Calculated properties

Calculations on the (100) surface of NaZnSb (space group No. 129) (film thickness 11.0 Å) with DFT (r2SCAN) yield a surface energy of 0.42 J/m².
With DFT (PBE), we obtain for the (100) surface of GaPb2Sn2 (space group No. 13) (film thickness 18.3 Å) (remark: doubtful: it includes the strain energy of another functional's geometry) a surface energy of 0.34 J/m².